Formula & Symmetry & Case & Theory & Remark & Result \\
\hline
Ca2AsH & P-3m1, no. 164 & - & DFT-PBEsol & doubtful & mean electronic relative permittivity 7.139; long-wavelength refractive index (mean over directions) 2.672 \\
Sb2S2Te & R-3m & -1.5% biaxial strain in the (0001) plane & r2SCAN+D4 & - & volume 26.6 Å³/atom \\